Computed values

At the r²SCAN level, CaTiIr2Si (I-4m2) shows a number of 3d electrons per titanium atom in filled states of 2.8, a mean energy of the filled titanium 3d states measured from the Fermi level of -2.74 eV, a number of 5d electrons per iridium atom in filled states of 8.2, a mean energy of the filled iridium 5d states measured from the Fermi level of -3.29 eV, a number of 3p electrons per silicon atom in filled states of 2.9 and a mean energy of the filled silicon 3p states measured from the Fermi level of -4.32 eV.
According to r²SCAN, CaYAuGa (P4mm) has a number of 4p electrons per gallium atom in filled states of 2.6 and a mean energy of the filled gallium 4p states measured from the Fermi level of -1.72 eV.
At the r²SCAN level, Ca6Ir7Al16 (Fm-3m) shows a number of 5d electrons per iridium atom in filled states of 8.3, a mean energy of the filled iridium 5d states measured from the Fermi level of -2.98 eV, a number of 3p electrons per aluminum atom in filled states of 2.3 and a mean energy of the filled aluminum 3p states measured from the Fermi level of -3.64 eV.
At the r2SCAN+rVV10 level, Cl1 Cr1 Sm8 Te13 (Cmc21) shows a number of 5d electrons per samarium atom in filled states of 2.0, a number of 3d electrons per chromium atom in filled states of 4.8, a mean energy of the filled chromium 3d states measured from the Fermi level of -2.17 eV, a number of 5s electrons per tellurium atom in filled states of 1.7, a mean energy of the filled tellurium 5s states measured from the Fermi level of -11.03 eV and a number of 5p electrons per tellurium atom in filled states of 4.5.